Computed values

Compound  Symmetry  Case  Functional  DOS near E_F (about ±0.4 eV) [states/eV per atom]
ZrNb3N4  #187  neutral niobium-site vacancy (V_Nb) (site 1 of 2), supercell size: 32 atoms  hybrid DFT (HSE06)  0.224